Computed values

Q: What does HSE give for Tl3YSc2Se6 (C2/m)?
A: The calculated smallest direct band-gap energy Eg,dir is 1.83 eV, the calculated band gap in the presence of spin-orbit coupling is 1.13 eV and the calculated smallest same-k valence-to-conduction gap with SOC is 1.58 eV.

Task: estimate the r²SCAN result for La2AgGa4Al3 (P-4m2).
Answer: shear modulus of elasticity 42.1 GPa, modulus of elasticity 107 GPa, ν 0.27, crystallographic density Dx 6.01 g/cm³, bulk modulus B 77.3 GPa and universal elastic anisotropy (AU) 0.11

Q: What does r²SCAN give for ScPdAs (P-62m)?
A: The interband part of Im ε(ω) at a photon energy of 3 eV is 13 and the interband part of Im ε(ω) at a photon energy of 5 eV is 7.6.

Task: estimate the r2SCAN+rVV10 result for NiPtBi (P-3m1).
Answer: interband part of Im ε(ω) at a photon energy of 0.5 eV 76, interband part of Im ε(ω) at a photon energy of 0.75 eV 64, interband part of Im ε(ω) at a photon energy of 1 eV 50, interband part of Im ε(ω) at a photon energy of 1.25 eV 42, interband part of Im ε(ω) at a photon energy of 1.5 eV 30 and interband part of Im ε(ω) at a photon energy of 2 eV 21

Task: estimate the r2SCAN+rVV10 result for C19H16BrNO (P21).
Answer: avg. Bader vol. (C) 10.5 Å^3, avg. Bader vol. (H) 6.2 Å^3, avg. Bader vol. (O) 18.1 Å^3, avg. Bader vol. (N) 13.7 Å^3 and avg. Bader vol. (Br) 33.8 Å^3

Q: What does r2SCAN+rVV10 give for Ba5Se4S (Immm)?
A: The effective hole mass parallel to b is 0.64 m0, the m*h,∥c is 1.0 m0 and the effective hole mass parallel to a is 1.1 m0.

Task: estimate the r²SCAN result for GdCo2B2 (I4/mmm).
Answer: 11 component of the elastic stiffness tensor in Voigt notation 343 GPa, 12 component of the elastic stiffness tensor in Voigt notation 101 GPa, 13 component of the elastic stiffness tensor in Voigt notation 79.0 GPa, 33 component of the elastic stiffness tensor in Voigt notation 207 GPa, 44 component of the elastic stiffness tensor in Voigt notation 95.5 GPa and 66 component of the elastic stiffness tensor in Voigt notation 159 GPa

Q: What does r2SCAN+U+rVV10 give for Rb4NiSbCl12 (Cmmm)?
A: The mean combined spin moment of each Ni atom and the polarization it induces is 1 Bohr magnetons.

Q: What does HSE give for MgV3(P2O7)2 (P21/c)?
A: The calculated smallest direct band-gap energy Eg,dir is 3.62 eV.

Task: estimate the r2SCAN+rVV10 result for Rb3GeSe3 (C2/m).
Answer: closest Ge–Se contact distance 2.37 Å and closest Rb–Se contact distance 3.38 Å

Task: estimate the r2SCAN+rVV10 result for LaYSe2 (R-3m).
Answer: ρλ product along the least favorable axis 13.8 ×10⁻¹⁶ Ω m²

Task: estimate the r²SCAN result for La3Si5 (P-62c).
Answer: CIELAB lightness L* 76, a* value 1, yellowness (b*) 0.00 and CIELAB chroma C* 1

Task: estimate the r²SCAN result for Nb2B3 (Cmcm).
Answer: avg. Bader vol. (Nb) 12.1 Å^3 and avg. Bader vol. (B) 8.7 Å^3

Q: What does r2SCAN+rVV10 give for Fr2CuCl5 (I4mm)?
A: The VB1–VB2 splitting is 0.25 eV.

Task: estimate the r2SCAN+rVV10 result for SrYAgSe3 (Cmcm).
Answer: formation energy relative to the convex hull 9 meV/atom, cohesive energy 4.68 eV atom⁻¹ and crystallographic density Dx 5.71 g/cm³

Task: estimate the r²SCAN result for Zr2Zn2GaAl (P-6m2) (remark: metallic, and in good metals electrons carry most of the heat).
Answer: bulk-to-shear modulus ratio 1.38, P-wave velocity VP 5.96 km s⁻¹, transverse sound velocity 3.62 km s⁻¹, average sound velocity 4.00 km s⁻¹, Debye temperature θD 460 K and theoretical minimum κL 1.1 W/(m·K)

Task: estimate the r2SCAN+rVV10 result for C13H13ClN2O (P-1).
Answer: V/N 9.1 Å³ per atom

Q: What does r²SCAN give for Sr3Co2Sn7 (Cmmm)?
A: The 11 component of the elastic stiffness tensor in Voigt notation is 99.9 GPa, the 12 component of the elastic stiffness tensor in Voigt notation is 39.2 GPa, the 13 component of the elastic stiffness tensor in Voigt notation is 33.4 GPa, the 22 component of the elastic stiffness tensor in Voigt notation is 102 GPa, the 23 component of the elastic stiffness tensor in Voigt notation is 30.7 GPa and the 33 component of the elastic stiffness tensor in Voigt notation is 90.9 GPa.

Task: estimate the r2SCAN+rVV10 result for La3ZrO (Pm-3m).
Answer: EFG Vzz (La) -18.8 ×10²¹ V/m², electric field gradient asymmetry η at the lanthanum nucleus 0.00, absolute value of the nuclear quadrupole coupling constant of lanthanum 93.6 MHz, La NQR frequency ν_NQR (highest line) 20.0 MHz, EFG Vzz (Zr) 0.00 ×10²¹ V/m² and EFG Vzz (O) 0.00 ×10²¹ V/m²

Task: estimate the r²SCAN result for HfMnAs (P21/m).
Answer: heat of formation -0.76 eV atom⁻¹

Q: What does r2SCAN+rVV10 give for Ba2MgCl6 (P21/c)?
A: The closest Mg–Cl contact distance is 2.46 Å and the closest Ba–Cl contact distance is 3.09 Å.

Q: What does r2SCAN+rVV10 give for TiTeO3F2 (P21/m)?
A: The conduction-band effective mass along b is 1.6 m0.

Task: estimate the HSE result for Mn2SeBr2 (R-3m).
Answer: calculated energy gap 3.34 eV

Q: What does HSE give for MnBr4 (C2/c)?
A: The magnitude of the largest Mn magnetic moment within atomic spheres is 3.63 Bohr magnetons and the magnitude of the largest Br magnetic moment within atomic spheres is 0.18 Bohr magnetons.

Q: What does r2SCAN shifted to the HSE06 gap give for Tl2Cu2Zr3S8 (C2/m)?
A: The refractive index at 589 nm in a direction 10° from the a axis is 3.10, the index of refraction for b-polarized light (589 nm) is 3.23 and the RI at 589 nm (35° from the c axis) is 3.47.

Task: estimate the HSE result for Hf2SbTe2 (P21/m).
Answer: calculated band gap in the presence of spin-orbit coupling 0.00 eV

Task: estimate the r²SCAN result for Sr3Au3Sn2 (Cmcm).
Answer: density of states at the Fermi level with spin-orbit coupling 0.52 per eV per atom

Task: estimate the r²SCAN result for CrNi3As4 (P2/m).
Answer: avg. Bader vol. (Cr) 10.6 Å^3, avg. Bader vol. (Ni) 11.1 Å^3 and avg. Bader vol. (As) 18.4 Å^3

Task: estimate the r²SCAN result for Ti6PtAs2 (P-62m).
Answer: density of states at the Fermi level with spin-orbit coupling 0.72 per eV per atom

Task: estimate the r2SCAN+rVV10 shifted to the HSE06 gap result for SrYAuTe3 (Cmcm).
Answer: index of refraction for a-polarized light (589 nm) 3.45, index of refraction for b-polarized light (589 nm) 3.52 and index of refraction along c at a wavelength of 589 nm 3.55

Task: estimate the r2SCAN+rVV10 result for Rb2U2S5 (Cmce).
Answer: magnetization M 0.00 μ_B/atom

Q: What does r2SCAN+U give for SrCuNiF6 (C2)?
A: The me* at 9° from [101] is 40 m0.